PBEsol run on Zn₃GaAlO₆ in R3m, Mg replacing Ga, 1-in-4 replacement finished: lattice parameter along the a axis = 3.150 Å, c = 41.84 Å, avg. dopant–NN distance (5 neighbors) = 1.970 Å, atomic volume change ΔΩ/Ω0 = 0.309 %
PBEsol run on Ca₃MnO₄ in C2/m, biaxially strained by +0.5% in the (010) plane ({110} in cubic notation) finished: lattice parameter along the a axis = 10.98 Å, b-axis length = 3.304 Å, c = 5.771 Å
LDA run on LiAg₇ in Fm3̄m finished: lattice parameter along the a axis = 7.958 Å
r²SCAN run on tin ditelluride in I4₁/amd finished: lattice parameter along the a axis = 8.299 Å, c = 11.74 Å
PBEsol run on ordered Ge₀.₂₅Si₀.₇₅C in P3m1, As replacing C (site 4 of 4), 1-in-16 replacement finished: lattice parameter along the a axis = 3.163 Å, c = 10.35 Å, avg. dopant–NN distance (4 neighbors) = 2.240 Å, atomic volume change ΔΩ/Ω0 = 4.738 %
PBE+D3(BJ) run on SbNbS₄ in P3m1 finished: lattice parameter along the a axis = 3.498 Å, c = 11.72 Å
PBEsol run on InAlO₃ in R3c, Zn replacing In, 1-in-8 replacement finished: lattice parameter along the a axis = 5.128 Å, c = 13.33 Å, avg. dopant–NN distance (6 neighbors) = 2.146 Å, atomic volume change ΔΩ/Ω0 = -0.899 %
PBE run on SnSi₅ in P3m1, Ga replacing Si (site 3 of 5), 1-in-20 replacement finished: lattice parameter along the a axis = 3.991 Å, c = 9.926 Å, avg. dopant–NN distance (4 neighbors) = 2.422 Å, atomic volume change ΔΩ/Ω0 = 0.341 %
r2SCAN+D3(BJ) run on W2Mo3S3Se7 in Cm, P substituting for S (site 3 of 3), 1 in 6 finished: lattice parameter along the a axis = 12.74 Å, b-axis length = 3.282 Å, c = 14.74 Å, avg. dopant–NN distance (3 neighbors) = 2.411 Å, atomic volume change ΔΩ/Ω0 = -0.981 %
PBEsol run on GaAlO₃ in R32, Ce replacing Al, 1-in-8 replacement finished: lattice parameter along the a axis = 4.990 Å, c = 13.28 Å, avg. dopant–NN distance (6 neighbors) = 2.316 Å, atomic volume change ΔΩ/Ω0 = 4.512 %
PBEsol run on WSeTe, isolated sheet finished: lattice parameter along the a axis = 3.382 Å, z_max − z_min of the atomic positions = 3.487 Å
PBE+D3(BJ) run on trigonal antimony triiodide finished: lattice parameter along the a axis = 7.390 Å, c = 20.48 Å, D_calc = 5.169 g/cm3, average nearest-neighbour interatomic distance = 3.018 Å, avg. distance from Sb to its 6 NNs = 3.034 Å; vs experimental value: a = 7.47 Å (hR8), density 4.92 g/cm³ (290 K)